Simulation summary

compound & symmetry & case & theory & remark & result \\
\hline
Ca$_{2}$Ag$_{3}$AlSn$_{4}$ & C222, #21 & Zn$_{\mathrm{Sn}}$ center (site 3 of 3), site fraction 1/12 & HSE06 & - & density of states within about 0.4 eV of the Fermi level 0.213 states/eV per atom \\
enargite (Cu$_{3}$AsS$_{4}$) & - & B$_{\mathrm{As}}$ center, site fraction 1/4 & PBEsol & - & density of states within about 0.4 eV of the Fermi level 0.375 states/eV per atom \\
BaSr$_{3}$Pd & I4mm, #107 & - & r2SCAN+SOC & - & density of states within about 0.4 eV of the Fermi level 0.736 states/eV per atom \\
Cu$_{2}$In$_{3}$ & P-3m1, #164 & neutral Vac$_{\mathrm{Cu}}$ center, simulation box of 30 atoms & r2SCAN+SOC & - & density of states within about 0.4 eV of the Fermi level 0.340 states/eV per atom \\
HfZrN2 & P-6m2 & Ta substituting for Hf, 25% Ta & PBEsol & - & density of states within about 0.4 eV of the Fermi level 0.285 states/eV per atom \\
BaSr$_{2}$Pd$_{2}$Cd$_{2}$ & C2/c, #15 & - & PBEsol & doubtful: it relaxed to a cell whose proportions differ from the given one's by over 8% & density of states within about 0.4 eV of the Fermi level 0.497 states/eV per atom; energy of mixing from Ba3Pd2Cd2 and Sr3Pd2Cd2 in the Immm structure 2.856 meV/atom \\
Ta2TiC3 & Pmmm & N substituting for C (site 2 of 4), 4.17% N & HSE06 & - & density of states within about 0.4 eV of the Fermi level 0.253 states/eV per atom \\
Nb$_{2}$TiVS$_{5}$O$_{3}$ & Cm, #8 & - & MS0 & - & density of states within about 0.4 eV of the Fermi level 0.179 states/eV per atom; spin polarisation near the Fermi level 22.92 %; largest spin moment on one atom 1.766 μB \\
HfMoAs & P31m, #157 & neutral Vac$_{\mathrm{Mo}}$ center, simulation box of 27 atoms & WC & - & density of states within about 0.4 eV of the Fermi level 0.500 states/eV per atom \\
Sr$_{2}$PtNi$_{3}$Ge$_{4}$ & C222, #21 & - & r2SCAN & - & density of states within about 0.4 eV of the Fermi level 0.548 states/eV per atom \\
Sc$_{15}$Mo$_{3}$N$_{16}$F$_{2}$ & P-1, #2 & near configuration & HSE06 & - & density of states within about 0.4 eV of the Fermi level 0.170 states/eV per atom \\
Nb$_{6}$Zn$_{7}$ & R-3m, #166 & In$_{\mathrm{Zn}}$ center (6-fold site), site fraction 1/28 & PBEsol & - & density of states within about 0.4 eV of the Fermi level 0.649 states/eV per atom \\
Pd6SiSb2 & P31m & Pb substituting for Sb, 1 in 12 & rMS-RPBEl & - & density of states within about 0.4 eV of the Fermi level 0.324 states/eV per atom \\
Y$_{3}$Zn$_{2}$Al$_{3}$ & Cmcm, #63 & neutral Vac$_{\mathrm{Y}}$ center (next to 5 Al, 6 Y and 4 Zn), simulation box of 48 atoms & HSE06 & - & density of states within about 0.4 eV of the Fermi level 0.470 states/eV per atom \\
SrCuO$_{2}$ & Cmcm, #63 & - & AM05 & - & density of states within about 0.4 eV of the Fermi level 0.176 states/eV per atom \\
Mg2PtAg3O6 & C2/m & - & mBEEF & - & density of states within about 0.4 eV of the Fermi level 0.445 states/eV per atom \\
La$_{8}$GeSe$_{4}$S$_{3}$ & R-3m, #166 & Br$_{\mathrm{Se}}$ center (site 2 of 2), 12.5% Br substitution & PBEsol & - & density of states within about 0.4 eV of the Fermi level 0.507 states/eV per atom \\
Mn$_{2}$Co$_{2}$Ni$_{2}$Au$_{2}$N & Fmmm, #69 & - & PBEsol+SOC & - & density of states within about 0.4 eV of the Fermi level 0.831 states/eV per atom; largest spin moment on one atom 3.076 μB; largest orbital moment on one atom, in size 0.041 μB \\
bcc V & - & Sb$_{\mathrm{V}}$ center, site fraction 1/32 & PBEsol & - & density of states within about 0.4 eV of the Fermi level 1.459 states/eV per atom \\
Sc$_{2}$CrC$_{2}$ & C2/m, #12 & Mn$_{\mathrm{Cr}}$ center, site fraction 1/6 & HSE12s & - & density of states within about 0.4 eV of the Fermi level 0.420 states/eV per atom \\
MgCrIn$_{5}$ & P4/mmm, #123 & - & LDA & - & density of states within about 0.4 eV of the Fermi level 0.484 states/eV per atom; largest spin moment on one atom 3.126 μB \\
TiSnPt$_{2}$Se$_{8}$ & C2/m, #12 & neutral Vac$_{\mathrm{Se}}$ center (site 4 of 4), simulation box of 24 atoms & HSE12s & - & density of states within about 0.4 eV of the Fermi level 0.170 states/eV per atom \\
Ta$_{3}$Nb$_{4}$N$_{7}$ & Amm2, #38 & O$_{\mathrm{N}}$ center (site 1 of 7), 7.14% O substitution & r2SCAN+SOC & - & density of states within about 0.4 eV of the Fermi level 0.130 states/eV per atom \\
ZrTi$_{6}$VN$_{4}$ & Amm2, #38 & - & AM05 & - & density of states within about 0.4 eV of the Fermi level 0.551 states/eV per atom \\